First-principles data

| formula | system | method | remark | result |
|---|---|---|---|---|
| the Σ11 (113)[1-10] symmetric tilt grain boundary in rock-salt TiC | - | r²SCAN | not checked against measurements | separation energy 4.84 J/m2 |
| beta-silicon nitride | Re at the Si position, best-case growth conditions for incorporation, μ_Re = 0 eV and μ_Si = -1.6 eV with the elemental standard states as zero | r²SCAN with HSE06 band edges | an unsure finite-size correction; not checked against measurements | defect formation energy at the valence band maximum (q = +3) 1.69 eV; defect formation energy at the valence band maximum (q = -3) 17.29 eV; defect formation energy at the valence band maximum (q = -4) 22.09 eV; defect formation energy at the valence band maximum (q = -5) 27.87 eV |
| the reaction Ir(chd)* + O* → Ir* + cyclo[CH(O)CHCH2CH2CHCH]* on Ir(211) | chd: 1,3-cyclohexadiene | rev-vdW-DF2 | this method missed its lab check; the barrier may be far too high, as the path may not begin at the reactant's lowest pose | reaction barrier referenced to the separately adsorbed reactants 3.64 eV |
| a Si dangling bond (backed by two O and one Si) near the interface of SiO2 on Si(001) (model 2) | 0.9 Å into the amorphous SiO2 from interface 1, total charge 0, reaction: Si-H + H2O → Si-OH + H2 | HSE06 + transition-state theory with a kT/h prefactor | one path at one site in one model; the products have a lower arrangement; not checked against measurements | decadic logarithm of the ZPVE-corrected rate constant of the reverse reaction in s⁻¹ at 125 °C -4.4; decadic logarithm of the ZPVE-corrected rate constant of the reverse reaction in s⁻¹ at 400 °C 2.9 |
| TiN(100)-supported Ni_3 cluster (bare support) | unreacted adsorbed state | r²SCAN+rVV10 | this method missed its lab check | energy of the heaped or upright form less the flat-lying form 0.32 eV |
| Σ5 (210)[001] symmetric tilt grain boundary of Cu3Au-type Al3Sc with substitutional Mn on Sc sites | GB solute coverage = 2.68 atoms nm⁻² | LDA + Landauer transport | the same calculation in r2SCAN missed its lab check on pure metals' clean boundaries; what a magnetic solute adds depends strongly on the functional; may not be converged | spin-up resistance-area product 4.05 fΩ m²; spin-down resistance-area product 3.73 fΩ m² |
| the transition state of the gas-phase protolysis Ru(EtCp)2 + N2H4 → Ru(NH2NH)(EtCp) + EtCpH | singlet path; EtCpH: 1-ethylcyclopentadiene | ωB97X-D3(BJ) | - | distance between the Ru and C atoms of the bond being broken 2.34 angstrom; Mayer bond index of the breaking Ru···C bond 0.97; distance between the H and N atoms of the bond being broken 1.30 angstrom; Mayer bond index of the breaking H···N bond 0.37; distance between the Ru and N atoms of the bond being made 2.06 angstrom; MBO of the forming Ru–N bond 0.93 |
| gas-phase dissociative electron attachment e⁻ + ZnEt(vinyl) → Zn(vinyl) + C2H5⁻ | - | PBE0-D3(BJ)//ωB97X-D3(BJ) | not checked against measurements | thermochemical reaction threshold ΔE(0 K) 3.16 eV |
| amorphous SiO2 with a methylated surface, used as a model of SiOCH, having 2.8 Si-CH3 and 1.4 OH per square nanometer | inhibitor layer of hexamethyldisilazane (bound by SiMe3(NHSiMe3) + H* → SiC3H9* + SiC3H11N), in-plane cell area 1.45 nm² | r²SCAN+rVV10 | this method missed its lab check on layers' densities and losses; another form might fill its gaps; one patch of a glass that a learned potential made; the slab may have a lower form | maximum coverage before sites run out or added molecules gain over 0.5 eV less than the first 0.7 molecules per nm² |
| Te(SH) + H⁻ channel of DEA to gaseous TeH(SH) | - | r²SCAN-D4//ωB97X-D3(BJ) | not checked against measurements | thermochemical reaction threshold ΔE(0 K) 1.80 eV |
| substrate-free ZrO2 film 8 cation layers thick, cut parallel to the (110) plane of the monoclinic P21/c crystal | p(1×2) cell, clean slab | one-shot HSE06 on r²SCAN+rVV10 orbitals and geometries | not checked against measurements; the k-mesh can miss a band edge | ionisation energy I (mean of top and bottom faces) 6.79 eV; electron affinity χ (two-surface average) 1.46 eV; calculated E_gap (counting any surface states) 5.3 eV |
| reaction Cu(dmap)* + H* → Cu* + Hdmap* on Al-terminated θ-CuAl2(001) | Hdmap: 1-dimethylamino-2-propanol, dmap: 1-dimethylamino-2-propoxide | rev-vdW-DF2 | this method missed its lab check; the saddle is only one stage's, and another may be higher; DFT didn't follow the whole path | reaction barrier referenced to the separately adsorbed reactants 1.74 eV |
| hydroxylated monoclinic HfO2(-111) with terminal and bridging OH densities of 2.3 and 2.3 nm⁻² respectively | band of the Hf-Cl stretch of Cl bonded to Hf (mixed with the skeletal bend at Hf bonded to three Cl and three O; skeletal bend at Hf bonded to Cl and six O; one mode per cell) at the reacting site before the step O-HfCl3* + H2O → O-HfCl2(OH)* + HCl (earlier: HfCl4 binds at O-H and loses Cl as HCl), 1.3 nm² per periodic cell | rev-vdW-DF2 | - | ⟨d⟩ of the stretching bonds 2.356 angstrom |
| electron-impact ion-pair formation from gas-phase TiF3(NH2) yielding TiF3⁺ and NH2⁻ | - | ωB97M-V//ωB97X-D3(BJ) | not checked against measurements | thermochemical reaction threshold ΔE(0 K) 12.21 eV |
| CH adsorbed on Pt(111) | - | RPBE//rev-vdW-DF2 | the same calculation in rev-vdW-DF2 missed its lab check | E_form using CH4 gas and H2 gas as references 0.98 eV |
| bare W(110) | B atom (in BCl; bonded to Cl, and to 4 W of the surface) of reacted BCl3 (split into BCl (on W) and 2 × Cl (on W)), coverage 0.88 per nm² | PBEsol ΔSCF on r²SCAN+rVV10 geometries | not checked against measurements; other products may be lower | E_B(B 1s) + Φ(adsorbate-free surface) − E_B(B 1s of B bonded to 3 Cl in gas-phase BCl3) -6.35 eV |